DFT results

Compound  Symmetry  System  Functional  Remark  Dilute-limit defect resistivity per at.% [μΩ cm per at.%]
Al2Sc  Fd-3m  carbon in an interstitial position adjacent to a scandium vacancy (C_i–V_Sc)  r²SCAN + defect scattering theory  not checked against measurements; a host atom left its site as it relaxed; only metastable, as the same atoms are lower as a pair  56.4